Within r2SCAN (CP2K, on a learned potential's structure), the Cu Σ5(310) grain boundary is found to have a specific resistance of 0.1478 fΩ m².

Within LDA (SIESTA, on a learned potential's structure, single-ζ), a Σ11(113) copper grain boundary containing an interstitial sulfur impurity at site 1 is found to have a specific resistance of 1.058 fΩ m².

Within LDA (SIESTA, on a learned potential's structure, single-ζ), the Cu Σ5(310) GB with interstitial C (site 1) and substitutional C (large-volume site) in a 2× supercell is found to have a specific resistance of 0.64 fΩ m².

a Σ3(111) grain boundary in Mo, second form was studied in LDA (SIESTA, on a learned potential's structure, single-ζ), where its specific resistance equals 0.8159 fΩ m².

Ru (10-13) GB structure 2 with S_i at site 1 and S_Ru at the loose site was studied in r2SCAN (CP2K, on a learned potential's structure), where its specific resistance equals 0.7683 fΩ m².

Within LDA (CP2K, on a learned potential's structure), a (20-21) grain boundary in Ru is found to have a specific resistance of 0.5037 fΩ m².

the Mo Σ5(310) grain boundary with S at interstitial site 1 was studied in r2SCAN (CP2K, on a learned potential's structure), where its specific resistance equals 1.251 fΩ m².